Computed values

1. wurtsalt ZnZrN2 (P3m1), (11-20) surface: band alignment in G0W0 (on r2SCAN's bands) (remark: a learned potential puts a cut that couldn't be used 0.16 J/m² lower) quasiparticle ionisation energy (IE) from G_0W_0 4.94 eV, electron affinity from one-shot GW 1.78 eV
2. (100)-oriented natisite-type Li2O5SiTi surface: band alignment in G0W0 (on r2SCAN's bands) quasiparticle ionisation energy (IE) from G_0W_0 7.97 eV, electron affinity from one-shot GW 1.52 eV
3. CaMoO4 (I41/amd), (100) surface: band alignment in G0W0 (on r2SCAN's bands) quasiparticle ionisation energy (IE) from G_0W_0 9.45 eV, G0W0 electron affinity of the most stable surface 2.98 eV
4. (001)-oriented BO3Sb surface (C2/c): band alignment in G0W0 (on r2SCAN's bands) quasiparticle ionisation energy (IE) from G_0W_0 7.84 eV, electron affinity from one-shot GW 2.09 eV
5. (01-12)-oriented Ba3CaNb2O9 surface (P-3m1): band alignment in G0W0 (on r2SCAN's bands) quasiparticle ionisation energy (IE) from G_0W_0 6.59 eV, G0W0 electron affinity of the most stable surface 1.84 eV
6. (100)-oriented CaF6Ge surface (Fm-3m): band alignment in G0W0 (on r2SCAN's bands) quasiparticle ionisation energy (IE) from G_0W_0 13.29 eV, G0W0 electron affinity of the most stable surface 1.42 eV
7. (10-12)-oriented BO3SbSr3 surface (P63/mmc): band alignment in G0W0 (on r2SCAN's bands) quasiparticle ionisation energy (IE) from G_0W_0 3.87 eV, electron affinity from one-shot GW 0.17 eV
8. (100)-oriented Ga2MoO6 surface (Pbcn): band alignment in G0W0 (on r2SCAN's bands) quasiparticle ionisation energy (IE) from G_0W_0 9.40 eV, electron affinity from one-shot GW 6.14 eV
9. (10-14)-oriented dolomite-type B2O6SnSr surface: band alignment in G0W0 (on r2SCAN's bands) (remark: about 0.9 eV more on a face of like energy) quasiparticle ionisation energy (IE) from G_0W_0 8.78 eV, G0W0 electron affinity of the most stable surface 1.77 eV
10. (001)-oriented CaNb2O4 surface (Pbcm): G0W0@r2SCAN, with the vacuum from r2SCAN quasiparticle ionisation energy (IE) from G_0W_0 4.10 eV, electron affinity from one-shot GW 2.00 eV
11. (0001)-oriented C2K2MgO6 surface (R-3m), atoms: as cut: band alignment in G0W0 (on r2SCAN's bands) quasiparticle ionisation energy (IE) from G_0W_0 5.58 eV, electron affinity from one-shot GW -2.71 eV
12. MgSbF5 (P21/c), (010) surface: band alignment in G0W0 (on r2SCAN's bands) (remark: about 1.0 eV more on a face of like energy) quasiparticle ionisation energy (IE) from G_0W_0 7.78 eV, G0W0 electron affinity of the most stable surface 0.15 eV
13. (010)-oriented GaMg2N4P surface (Pc), against: CdTe: band alignment in G0W0 (on r2SCAN's bands) quasiparticle ionisation energy (IE) from G_0W_0 6.56 eV, electron affinity from one-shot GW 1.08 eV, E_CBM − E_CBM(CdTe) for the most stable facet in G₀W₀ 3.41 eV, G0W0 hole injection barrier from CdTe at the lowest-energy surface 0.26 eV, minimum carrier injection barrier from CdTe in G0W0 0.26 eV
14. (0001)-oriented BiS6Sb3 surface (R3m): band alignment in G0W0 (on r2SCAN's bands) quasiparticle ionisation energy (IE) from G_0W_0 6.35 eV, G0W0 electron affinity of the most stable surface 5.49 eV